Computed values

Formula  System  Functional  Shortest bond from adsorbate O to surface Mo [Å]  C-H bond length within the adsorbate [Å]  C-O bond length within the adsorbate [Å]
CH3O adsorbed on F-precovered Mo(110) with 7.1 F atoms per nm²  A = 1.12 nm²  rev-vdW-DF2  2.11  1.10  1.45